First-principles data

| Formula | Case | Method | Remark | Log10 of the uptake rate on Ru(0001) over that on chlorinated cristobalite (150 °C) | Log10 of the uptake rate on Ru(0001) over that on chlorinated cristobalite (250 °C) | Log10 of the uptake rate on Ru(0001) over that on chlorinated cristobalite (350 °C) |
|---|---|---|---|---|---|---|
| bare Ru(0001) versus α-cristobalite SiO2(101) with 4.9 Cl per nm² | initial uptake of tricarbonyl(trimethylenemethane)ruthenium after the inhibitor aniline (100 Pa; a full layer wherever it stays), precursor at 10 Pa | transition-state theory on optB88-vdW//r2SCAN+rVV10 (no better than guessing on published processes) | r2SCAN+rVV10 missed its lab check on sticking probabilities; first steps on ideal surfaces, not a film's selectivity; this approach missed its lab check on selectivity; uptake on Ru(0001) may be too high | 17.6 | 14.8 | 12.9 |